Computed values

r²SCAN predicts that an O atom (bonded to 1 In, 1 Ga and 1 Zn; 3.37 Å from the defect) at interstitial H (charge +1; as a hydroxyl; nearest metals Ga at 2.3 Å, In at 2.8 Å, In at 2.9 Å, In at 3.2 Å and In at 3.3 Å) in low-density amorphous InGaZnO₄ (5.53 g/cm³) (remark: not checked against measurements; a learned potential made the glass; without the cell's charged background, about 0.2 eV higher per unit of positive charge; with the core hole its sign may differ) has an initial-state O 1s core-level shift (CLS) from the mean O binding energy in the defect-free film of -0.15 eV and an initial-state chemical shift of the O 1s XPS binding energy from the same atom's defect-free value of 0.06 eV.